According to DFT-r2SCAN, BaPt2AlSn [P21/m] has an orbital-resolved DOS at E_F for Ba 5d (eV⁻¹ per Ba atom) of 0.64, an orbital-resolved DOS at E_F for Pt 5d (eV⁻¹ per Pt atom) of 0.31, an orbital-resolved DOS at E_F for Al 3p (eV⁻¹ per Al atom) of 0.88, an orbital-resolved DOS at E_F for Sn 5s (eV⁻¹ per Sn atom) of 0.065 and an orbital-resolved DOS at E_F for Sn 5p (eV⁻¹ per Sn atom) of 0.57.
At the DFT-r2SCAN level, Bi3Cu2Sb3O14 [R-3m] shows a d ln μ/d ln V of the magnetic moment μ of 0.01 and a modulus of hydrostatic compression of 171 GPa.
At the DFT-r2SCAN level, Y4Nb2Sn3C3 [C2/c] shows an average atomic basin volume of yttrium from Bader analysis of 15.2 Å^3, an average atomic basin volume of niobium from Bader analysis of 15.6 Å^3, an average atomic basin volume of tin from Bader analysis of 31.4 Å^3 and an average atomic basin volume of carbon from Bader analysis of 16.4 Å^3.
According to r2SCAN+rVV10, C17H16BrNO3S [P-1] has a N-site V_zz of -10.7 ×10²¹ V/m², an electric field gradient asymmetry η at the nitrogen nucleus of 0.14, an abs(C_Q) for N of 5.27 MHz, a highest-frequency N NQR line of 4.14 MHz, a S-site V_zz of 5.98 ×10²¹ V/m² and an electric field gradient asymmetry η at the sulfur nucleus of 0.17.